Computed values

formula; system; theory; remark; excess energy of H on a substitutional site over the most favorable H configuration there [eV]; E(H_i) − E(most stable H state there) [eV]
migration of hydrogen in the plane of the coincidence interface between Rh(111) and the N-terminated (111) face of TiN; surface cell ratio 16:13, misorientation 13.9°, ε1 = -0.4% and ε2 = -0.4% in TiN; DFT (PBEsol); "the same calculation in r2SCAN missed its lab check; an idealized interface"; 0.26; 0.00
hydrogen diffusing through bulk rhodium; -; DFT (r2SCAN); this method missed its lab check; 1.33; 0.00
H diffusion in bulk hcp Ru; -; DFT (r2SCAN); this method missed its lab check; 2.39; 0.00
grain boundary diffusion of H in bcc Mo along the Σ3(111)[1-10] symmetric tilt boundary; -; RPBE; the same calculation in r2SCAN missed its lab check; 0.97; 0.00
H diffusion within the Σ5 symmetric tilt grain boundary with (310) boundary plane and [001] tilt axis in fcc Ag; -; RPBE; the same calculation in r2SCAN missed its lab check; 0.35; 0.00